Computed values

Task: estimate the r²SCAN+rVV10, against HSE06's band edges result for an interstitial hydrogen atom in tetragonal CsPb (I4₁/acd).
Answer: position of the defect's donor level below E_CBM 0.45 eV, acceptor level above the VBM 0.32 eV, min(E_T − E_V, E_C − E_T) for the deepest defect level 0.32 eV and E_f(H_i⁺, E_F = E_VBM) 0.88 eV

Q: What does r²SCAN, against HSE06's band edges give for an interstitial sodium atom in monoclinic MgBeAl₂Si₂N₆ (Cm)?
A: The position of the defect's donor level below E_CBM is 0.84 eV, the min(E_T − E_V, E_C − E_T) for the deepest defect level is 0.84 eV and the acceptor level above the VBM is 5.13 eV.

Task: estimate the r²SCAN+rVV10, against HSE06's band edges result for an interstitial hydrogen atom in hexagonal IrP₃O₉ (P6̄c2).
Answer: position of the defect's donor level below E_CBM 2.58 eV, acceptor level above the VBM 1.62 eV, min(E_T − E_V, E_C − E_T) for the deepest defect level 1.62 eV and E_f(H_i⁺, E_F = E_VBM) 0.11 eV

Q: What does r²SCAN, against HSE06's band edges give for an interstitial hydrogen atom in tetragonal BeAl₂GeAs₄ (I4̄2m)?
A: The position of the defect's donor level below E_CBM is 0.55 eV, the acceptor level above the VBM is 0.93 eV, the min(E_T − E_V, E_C − E_T) for the deepest defect level is 0.55 eV and the defect formation energy of the +1 hydrogen interstitial at the valence band edge with respect to gaseous H₂ is 1.11 eV.

Q: What does r²SCAN, against HSE06's band edges give for interstitial H in chalcopyrite BeSnAs2 (I-42d)?
A: The position of the defect's donor level below E_CBM is 0.41 eV, the acceptor level above the VBM is 0.92 eV, the min(E_T − E_V, E_C − E_T) for the deepest defect level is 0.41 eV and the defect formation energy of the +1 hydrogen interstitial at the valence band edge with respect to gaseous H₂ is 1.31 eV.

Q: What does r²SCAN, against HSE06's band edges give for zirconium replacing tantalum in tetragonal Ta₂O₅ (tantalum pentoxide) (P4/nmm)?
A: The position of the defect's donor level below E_CBM is 3.27 eV, the acceptor level above the VBM is 1.25 eV and the min(E_T − E_V, E_C − E_T) for the deepest defect level is 1.25 eV.

Q: What does r²SCAN, against HSE06's band edges give for an interstitial hydrogen atom in tetragonal Ba₃Sr₉Bi₄I₆Br₆ (P4/mmm)?
A: The position of the defect's donor level below E_CBM is 1.23 eV, the acceptor level above the VBM is 0.36 eV, the min(E_T − E_V, E_C − E_T) for the deepest defect level is 0.36 eV and the E_f(H_i⁺, E_F = E_VBM) is 1.14 eV.

Q: What does a hydrogen-like model (on r²SCAN+rVV10's band mass) give for an interstitial hydrogen atom in 1T-Sc₂CCl₂ (remark: a hydrogen-like estimate)?
A: The position of the defect's donor level below E_CBM is 0.03 eV and the min(E_T − E_V, E_C − E_T) for the deepest defect level is 0.03 eV.

Task: estimate the r²SCAN, against HSE06's band edges result for an interstitial hydrogen atom in tetragonal LiBaCuSiTe₄ (I4̄).
Answer: position of the defect's donor level below E_CBM 0.88 eV, acceptor level above the VBM 0.78 eV, min(E_T − E_V, E_C − E_T) for the deepest defect level 0.60 eV and E_f(H_i⁺, E_F = E_VBM) 1.12 eV

Task: estimate the r²SCAN, against HSE06's band edges result for interstitial H in LaCu3S3 (R-3c).
Answer: position of the defect's donor level below E_CBM 0.45 eV, min(E_T − E_V, E_C − E_T) for the deepest defect level 0.39 eV, acceptor level above the VBM 0.70 eV and E_f(H_i⁺, E_F = E_VBM) 0.84 eV

Q: What does r²SCAN, against HSE06's band edges give for interstitial H in Li3Nb2VO6 (Cmcm)?
A: The position of the defect's donor level below E_CBM is 1.12 eV, the min(E_T − E_V, E_C − E_T) for the deepest defect level is 0.77 eV and the E_f(H_i⁺, E_F = E_VBM) is 1.77 eV.

Task: estimate the r²SCAN+rVV10, against HSE06's band edges result for interstitial H in TmCu3I3Cl3 (P-31m) (remark: 4f levels left out).
Answer: position of the defect's donor level below E_CBM 2.48 eV, acceptor level above the VBM 0.61 eV and min(E_T − E_V, E_C − E_T) for the deepest defect level 0.61 eV

Q: What does r²SCAN, against HSE06's band edges give for an interstitial hydrogen atom in orthorhombic Bi₃NbO₇ (C222₁)?
A: The position of the defect's donor level below E_CBM is 0.43 eV, the min(E_T − E_V, E_C − E_T) for the deepest defect level is 0.43 eV, the acceptor level above the VBM is 2.61 eV and the defect formation energy of the +1 hydrogen interstitial at the valence band edge with respect to gaseous H₂ is -1.50 eV.

Q: What does r²SCAN, against HSE06's band edges give for an interstitial hydrogen atom in ilmenite sodium antimonate?
A: The position of the defect's donor level below E_CBM is 1.01 eV, the min(E_T − E_V, E_C − E_T) for the deepest defect level is 1.01 eV and the defect formation energy of the +1 hydrogen interstitial at the valence band edge with respect to gaseous H₂ is -2.36 eV.

Q: What does r²SCAN, against HSE06's band edges give for an interstitial silver atom in rhombohedral BeB₂O₄ (R3̄)?
A: The position of the defect's donor level below E_CBM is 2.56 eV, the acceptor level above the VBM is 7.05 eV and the min(E_T − E_V, E_C − E_T) for the deepest defect level is 2.56 eV.

Q: What does r²SCAN, against HSE06's band edges give for phosphorus replacing sulfur in rhombohedral CdZn₃SeS₃ (R3m)?
A: The position of the defect's donor level below E_CBM is 2.39 eV, the acceptor level above the VBM is 0.86 eV and the min(E_T − E_V, E_C − E_T) for the deepest defect level is 0.86 eV.